CsSbP2O8 (#147), -1.6% uniaxial strain parallel to [0001]
functional: PBEsol
harmonic mean of the directional hole effective masses: 2.232 m₀
E_strain: 0.622 meV/atom
applied uniaxial stress (σ > 0 for tension): -0.514 GPa

AlGa2InAs4 (#6)
functional: PBEsol
harmonic mean of the directional hole effective masses: 0.084 m₀

SiO2 (#15), +0.8% uniaxial strain parallel to [001]
functional: PBEsol
remark: doubtful
harmonic mean of the directional hole effective masses: 2.376 m₀

InSc2Y3N6 (#8), biaxially strained by -1.5% in the (010) plane
functional: LDA
harmonic mean of the directional hole effective masses: 0.549 m₀

Sn2Hg3K2S8 (#5)
functional: PBEsol
harmonic mean of the directional hole effective masses: 0.919 m₀

Mo3WS8 (#25), biaxially strained by +1% in the (010) plane
functional: LDA
harmonic mean of the directional hole effective masses: 0.709 m₀

TlYO3 (#155)
functional: AM05
harmonic mean of the directional hole effective masses: 1.952 m₀

CdSnGe2N4 (#8), in the SnZnGe2N4 lattice
functional: PBEsol
remark: doubtful: the gap is so narrow that the bands may be inverted
harmonic mean of the directional hole effective masses: 1.060 m₀

Zn6MgO7 (#44), biaxially strained by +1% in the (001) plane
functional: r²SCAN+D4
harmonic mean of the directional hole effective masses: 0.660 m₀

HfSiO4 (Cmmm)
functional: PBE
harmonic mean of the directional hole effective masses: 1.744 m₀

VTaO5 (#11), -3% uniaxial strain parallel to [100]
functional: r²SCAN
harmonic mean of the directional hole effective masses: 2.214 m₀
E_strain: 11.48 meV/atom
applied uniaxial stress (σ > 0 for tension): -11.44 GPa

ZrAl2BaO6 (#11), in the BaAl2TiO6 lattice
functional: PBEsol
harmonic mean of the directional hole effective masses: 1.409 m₀